{"compound": "Ta₃Be₂Si", "space_group": "Pnma", "system": "(102) surface plane", "method": "r2SCAN", "specific surface energy [J m⁻²]": 3.07}
{"compound": "HfRe", "space_group": "Pm3̄m", "system": "(111) surface plane", "method": "PBEsol", "workfunction [eV]": 4.02}
{"compound": "La₂GeSi", "space_group": "P2₁/m", "method": "r2SCAN", "bulk modulus K [GPa]": 69}
{"compound": "BaMg₃CrO₄(PO₄)₂", "space_group": "P3̄", "system": "(0001) surface plane", "method": "band alignment in G0W0 (on r2SCAN's bands)", "G0W0 ionization potential [eV]": 10.64, "one-shot GW electron affinity at the most stable facet [eV]": 5.31}